Simulation summary

r2SCAN gives the 119Sn Mössbauer spectrum of Hf3Pt12Sn (space group P4/mmm) an isomer shift against CaSnO3 or SnO2 (Sn) of 1.45 mm/s, a quadrupole splitting (Sn) of -0.21 mm/s, a field gradient Vzz (Sn) of 2.52 ×10²¹ V/m² and a field gradient's asymmetry (Sn) of 0.00.

r2SCAN+rVV10 gives Pu2 Rb1 S8 Sb1 (space group Cm) an electron effective mass of 10.00 m_e.

r2SCAN+rVV10 predicts that the Mössbauer signal from 119Sn nuclei in Pa1 S7 Sn4 (space group Cm) has a mean isomer shift against CaSnO3 or SnO2 of 3.32 mm/s.

r2SCAN gives Al7 Ca2 Cu2 Y1 (space group R-3m) a permittivity at 633 nm (ε1) of -1.8 and a permittivity at 633 nm (ε2) of 25.

r2SCAN predicts that Al2 La8 Zn1 (space group Immm) has a permittivity at 633 nm (ε1) of -13 and a permittivity at 633 nm (ε2) of 24.

r2SCAN predicts that Cu4 Ge3 La2 Sn1 (space group P-4m2) has a formation energy of -0.54 eV/atom.

r2SCAN predicts that Ba2ScGeO6 (space group Fm-3m) has a log moment slope with log volume of 0.32 and a hydrostatic bulk modulus of 154 GPa.

r2SCAN+rVV10 gives C2H7O2N3 (space group P-1) a formation energy of -0.24 eV/atom.

r2SCAN gives In1 Ru1 Sc2 (space group P4/mmm) a resistivity times mean free path along worst axis of 23.6 ×10⁻¹⁶ Ω m².

r2SCAN predicts that In3CrZr3S8 (space group P21/m) has a states at the Fermi level per eV per atom of its element (In 5s) of 0.046, a states at the Fermi level per eV per atom of its element (In 5p) of 0.54, a states at the Fermi level per eV per atom of its element (Cr 3d) of 0.82, a states at the Fermi level per eV per atom of its element (Zr 4d) of 0.95 and a states at the Fermi level per eV per atom of its element (S 3p) of 0.10.

r2SCAN+rVV10 predicts that Ag2HgSeI2 (space group Cmc21) has a field gradient Vzz (Ag) of -3.27 ×10²¹ V/m², a field gradient's asymmetry (Ag) of 0.82, a field gradient Vzz (Se) of -23.7 ×10²¹ V/m², a field gradient's asymmetry (Se) of 0.32, a field gradient Vzz (I) of 6.24 ×10²¹ V/m² and a field gradient's asymmetry (I) of 0.95.

r2SCAN+rVV10 predicts that C19H12ClF3O3 (space group P-1) has a hole mass (at 8° from a) of 2.3 m_e and a hole mass (at 10° from the normal to the ac plane) of 11 m_e.

r2SCAN+rVV10 predicts that potassium tetrathiovanadate (K3VS4) (space group Pnma) has a formation energy of -1.39 eV/atom.

r2SCAN predicts that H1 Li2 O8 P2 Sc1 (space group P21) has a hole mass (at 6° from a) of 4.4 m_e, a hole mass (along b) of 15 m_e and a hole mass (at 6° from the normal to the ab plane) of 23 m_e.

r2SCAN gives Al2 La2 Mg1 (space group Cmmm) a plasma frequency of 3.02 eV, a rms Fermi velocity of 2.95 ×10⁵ m/s, a resistivity times mean free path of 17.5 ×10⁻¹⁶ Ω m², a lowest plasma frequency of 2.65 eV, a highest plasma frequency of 3.46 eV and a resistivity times mean free path along best axis of 13.4 ×10⁻¹⁶ Ω m².

r2SCAN predicts that Au1 La1 Zn1 (space group P63/mmc) has a unscreened plasma energy of free electrons of 4.30 eV, a least unscreened plasma energy over polarisations of 4.23 eV, a lowest plasmon of 12.34 eV, a plasmonic quality −ε1/ε2 at 633 nm of 1.0, a sunlight absorbed by an opaque piece of 33 % and a daylight through a 10 nm film of 39 %.

r2SCAN shifted to the HSE06 gap gives cubic lanthanum oxyfluoride (space group F-43m) an onset of direct absorption at 10 per μm of 6.73 eV, a direct absorption at 589 nm of 0.00 per μm and an efficiency of an ideal solar cell 0.5 μm thick by direct absorption of 0.0 %.

r2SCAN+rVV10 gives K2 S4 Sn1 (space group C2/m) a volume of 28.9 Å³/atom.

r2SCAN predicts that Mn4 P4 Ti3 (space group Immm) has a volume of 13.1 Å³/atom.

r2SCAN gives Eu1 O6 Ru1 Sr2 (space group P21/c) an electron mass (along b) of 6.4 m_e, an electron mass (at 9° from a) of 7.3 m_e and an electron mass (at 9° from the normal to the ab plane) of 11 m_e.

r2SCAN+rVV10 gives Sr2ZrTe4 (space group Pbam) a mean Bader basin volume (Sr) of 20.8 Å³, a mean Bader basin volume (Zr) of 15.6 Å³ and a mean Bader basin volume (Te) of 46.5 Å³.

r2SCAN predicts that Al1 O9 Sr3 Ti2 (space group P-3m1) has a formation energy of -3.26 eV/atom.

r2SCAN+U+rVV10 gives TlCoCl4 (space group P-1) a volume of 27.8 Å³/atom.

r2SCAN+rVV10 gives Al1 Ba2 In1 Te5 (space group Cmc21) a quadrupole coupling size (Al) of 2.54 MHz and a highest NQR line (Al) of 0.674 MHz.

r2SCAN+rVV10 gives Au1 Cs1 Te3 Y1 (space group Cmcm) a plasma frequency of 2.03 eV, a rms Fermi velocity of 3.73 ×10⁵ m/s, a resistivity times mean free path of 50.4 ×10⁻¹⁶ Ω m², a lowest plasma frequency of 0.30 eV, a highest plasma frequency of 2.57 eV and a resistivity times mean free path along best axis of 28.4 ×10⁻¹⁶ Ω m².

r2SCAN gives Ga3 Mg1 Sn1 (space group Pmmn) a states at the Fermi level per eV per atom of its element (Ga 4s) of 0.11, a states at the Fermi level per eV per atom of its element (Ga 4p) of 0.29, a states at the Fermi level per eV per atom of its element (Sn 5s) of 0.097 and a states at the Fermi level per eV per atom of its element (Sn 5p) of 0.43.

r2SCAN+U predicts that dittmarite-type KMnPO4·H2O (remark: elastically unstable) has a density of 2.99 g/cm³.

r2SCAN+U+rVV10 predicts that C3H7NNiO7 (space group P212121) has a magnetic moment of 0.00 μB/atom.

r2SCAN gives Hf2 Zr1 (space group I4/mmm) a quadrupole coupling size (Zr) of 8.10 MHz and a highest NQR line (Zr) of 2.43 MHz.

r2SCAN+rVV10 gives Cs3HoEr2S6 (space group C2/m) an electrons per atom (filled shells, Cs 5p) of 5.9, a band centre from the valence band top (filled shells, Cs 5p) of -8.07 eV, an electrons per atom (filled shells, Ho 5d) of 1.8, an electrons per atom (filled shells, Er 5d) of 1.8, an electrons per atom (filled shells, S 3p) of 4.9 and a band centre from the valence band top (filled shells, S 3p) of -1.45 eV.

r2SCAN gives Ca3Sc2Si3O12 (space group Ia-3d) an electron effective mass of 0.94 m_e.

r2SCAN gives Ba2 Cr1 N4 Sr1 (space group Pmmn) (remark: elastically unstable) a density of 5.32 g/cm³.